- H interstitial in amorphous In-Ti-O (In:Ti = 5:1): HISS (remark: a learned potential made the glass; not checked against measurements; in r2SCAN it would probably ionise first at some sites) standard deviation of the easiest single hop's barrier height over sites, for H hopping from metal to metal in charge state -1 0.30 eV
- a-GaZnO (Ga:Zn = 1:1), O atom (bonded to 2 Ga and 2 Zn; to 1 Ga and 2 Zn without the defect; 2.82 Å from the defect) at interstitial H (charge -1; as H on metal; nearest metals Ga at 1.6 Å, Ga at 2.5 Å, Zn at 2.7 Å, Ga at 2.8 Å and Zn at 3.0 Å): HSE06 on r²SCAN geometries (remark: such values missed their lab check; a learned potential made the glass; usually not the lowest form at this charge; includes a lasting rearrangement of the glass) C_Q (e²qQ/h) of ¹⁷O 4.01 MHz
- reactant complex of the gas-phase protolysis Ru(Me-amd)2(CO)2 + HCOOH → Ru(Me-amd)(HCOO)(CO)2 + HMe-amd, singlet; HMe-amd: N,N'-dimethylacetamidine, Me-amd: N,N'-dimethylacetamidinate: ωB97X-D3(BJ) H–N separation for the bond created by the reaction 1.67 Å, Mayer bond order for the hydrogen–nitrogen bond established in the course of the reaction 0.09
- HfZrO4 (Pc), Sr on Hf's site next to a vacancy of O, polar orthorhombic phase, Hf and Zr in alternate (001) planes, charge -1, spin 1/2, on the O site with 2 Hf and 1 Zr at a mean 2.11 Å, about C1 symmetry, nucleus: Zr with 7 O at 2.04 to 2.27 Å, 3.53 Å from the atom with the most spin: DD-PBE0 on HSE06 geometries (remark: the isotropic part lacks core polarization) anisotropic component (A∥ − A_iso)/2 of the ⁹¹Zr hyperfine tensor -0.69 MHz
- α-AlF3(01-12) at its fivefold-coordinated site, reaction Al(CF3COO)* + 2 F* → Al vacancy + AlF2(CF3COO)(g) at a top Al atom (originally bonded to 5 F), cell area 1.92 nm²: rev-vdW-DF2//r²SCAN+rVV10 (remark: not checked against measurements) etch product desorption energy 5.51 eV
- α-cristobalite SiO2(101) surface with 4.9 NH2/nm², band of the symmetric N-H stretch of NH2 bonded to Si (2 modes per cell) at the reacting site after the step N-H* + HfCl4 → N-HfCl3* + HCl, simulation cell of 1.6 nm²: r²SCAN+rVV10 (remark: such values missed their lab check in r2SCAN+rVV10; one of several forms of this termination; the product may have lower forms) harmonic vibrational frequency (intensity-weighted average) 3479 1/cm, anharmonic frequency (Morse estimate) 3321 1/cm, ν̃_harm with H replaced by ²H 2518 1/cm
- F at an O vacancy near the interface of amorphous Al2O3 with SnO(001), 1.1 Å into the a-Al2O3 from interface 1: r²SCAN+rVV10 (remark: one site in one model; not checked against measurements) energy required to remove the F atom to a free neutral atom at fixed defect charge +1 7.59 eV, binding energy of F in the p-type limit (EF at the SnO VBM, free-atom reference, positive if bound) 6.90 eV, fluorine binding energy referenced to the isolated atom (Fermi energy at the center of the SnO bandgap, positive if favorable) 6.90 eV, Eb vs. free F atom (EF = Ec of SnO, > 0 if bound) 6.90 eV
- hexagonal Ru (P6_3/mmc), C-O interstitial pair, supercell, N_sites = 96: r²SCAN (remark: not checked against measurements; may not be converged with the cell's size; only an order of magnitude, with no vibrational entropy) equilibrium log₁₀[c_pair/(c1 c2)] in dilute solution at 100 °C (c1 and c2 for unpaired atoms, all concentrations per host atom) 1.1, equilibrium log₁₀[c_pair/(c1 c2)] in dilute solution at 400 °C (c1 and c2 for unpaired atoms, all concentrations per host atom) 0.9